According to r2SCAN, Y<sub>7</sub>ScZr<sub>8</sub>N<sub>16</sub> in P-1 has a net magnetization of 0.00 μB per atom.

According to r2SCAN, TbPdIn in P-62m has a G-modulus of 30 GPa and a modulus of elasticity in tension of 81 GPa.

At the r²SCAN+rVV10 level, Pb<sub>2</sub>SbI in R-3m shows a net magnetization of 0.00 μB per atom.

At the r2SCAN level, interstitial Li in Ni31Si12 in P321 shows a change in the cell's net magnetic moment due to a single lithium interstitial of 0.00 μB.

At the r²SCAN+D4 level, Cd<sub>2</sub>TeI<sub>3</sub> in P2<sub>1</sub>/c shows a net magnetization of 0.00 μB per atom.

At the r2SCAN level, MgRhZn<sub>2</sub> in Fm-3m shows a heat of formation of -0.35 eV/atom.

At the r2SCAN level, a (0001)-oriented thallium pyrovanadate surface in P-3m1 shows an E<sub>ads</sub>(H) on an anion of 0.52 eV.

At the RPBE level, a (100)-oriented SrPd<sub>2</sub>Bi<sub>2</sub> surface in P2<sub>1</sub>/m (remark: relaxed again to a volume 8% larger than its try's) shows a ΔE_H (RPBE) of 0.08 eV.

According to r2SCAN, a (10-11)-oriented Ca<sub>2</sub>Zn<sub>16</sub>Al surface in R3m has a ΔE<sub>ads</sub> of undissociated N<sub>2</sub> at the r²SCAN level of -0.28 eV.

According to r2SCAN, the (10-10) surface of FeGa15Si16O48 in P31m has an E<sub>surf</sub> of 1.35 J/m².

According to r2SCAN, Cd2ZnS3 in Imm2 has an ionisation energy of a hydrogen-like donor of 29.9 meV, a hydrogenic donor radius of 26.5 Å and an effective static dielectric constant seen by a point charge of 9.1.

According to r2SCAN, dimolybdenum boride in Cmcm has a calculated band gap of 0.00 eV. Experimentally, Mo2B (I4/mcm) has a band gap of 0 eV (a metal, no gap).

At the r2SCAN level, Y<sub>2</sub>Ga<sub>3</sub>Si in Pmm2 shows an average formation energy E<sub>f</sub> for a vacancy set of 1.32 eV.

At the r2SCAN level, rock-salt praseodymium nitride in Fm-3m (remark: 4f moments left out) shows a net magnetization of 0.00 μB per atom.

At the r2SCAN level, Ba<sub>2</sub>Sc<sub>2</sub>O<sub>5</sub> in Pbam shows a heat of formation of -3.43 eV/atom.

According to r²SCAN+rVV10, SmInS<sub>3</sub> in Pnma has a G-modulus of 42 GPa and a modulus of elasticity in tension of 109 GPa.